1. non-crystalline In-Ga oxide of metal composition In:Ga = 1:5, O atom (bonded to 3 Ga; 2.46 Å from the defect) at interstitial H (charge -1; as a hydroxyl; nearest metals Ga at 2.4 Å, Ga at 2.6 Å, Ga at 2.7 Å, Ga at 2.7 Å and Ga at 2.8 Å): DFT (r2SCAN) (remark: not checked against measurements; a learned potential made the glass; metals trap two of the electrons, and in HSE06 such forms are almost never as stable as charge +1; without the cell's charged background, about 0.2 eV higher per unit of positive charge; with the core hole its sign may differ) initial-state O 1s binding-energy shift (relative to its element's mean in the defect-free film) 0.44 eV, initial-state O 1s binding-energy shift (relative to the same atom without the defect) -0.08 eV
2. wurtzite ZnO (P63mc), Ir on Zn's site: hybrid DFT (HSE06) lower bound on the Huang Rhys factor (hole capture at charge +1) 17.4, classical barrier to nonradiative capture (hole capture at charge +1) 0.05 eV